| Compound | Case | Theory | Remark | E$_{def}$(surface) [eV] | Deformation energy of the adsorbate [eV] | Interaction energy between the distorted adsorbate and distorted surface [eV] | Dispersion component of the adsorption energy from the nonlocal correlation functional [eV] |
|---|---|---|---|---|---|---|---|
| trisilylamine adsorbed on dried amorphous SiO2, with strained, exposed Si and 1.4 free OH per nm² | not dissociated, surface concentration 0.69E14 cm-2 | r2SCAN+rVV10 | one small patch, and a learned potential made the glass; the surface is metastable, as it has a lower form; at best metastable, as a reacted form is lower in r2SCAN+rVV10 | 1.07 | 0.68 | -2.98 | -0.43 |